intermediate formed when WHBr$_{4}$ undergoes gas-phase ligand exchange with BH$_{3}$ to yield WH$_{2}$Br$_{3}$ and BH$_{2}$Br, doublet, old and new bonds simultaneously present | ωB97M-V//ωB97X-D3(BJ) (remark: not checked against measurements; strong spin-orbit coupling is left out) | enthalpy at 298 K relative to the separated reactants: -78.8 kJ/mol
reactant adduct in the vapor-phase ligand-exchange step CuI + SiCl$_{4}$ → CuCl + SiCl$_{3}$I, total electron spin 0 | r2SCAN-D4//ωB97X-D3(BJ) (remark: not checked against measurements) | enthalpy at 298 K relative to the separated reactants: -83.9 kJ/mol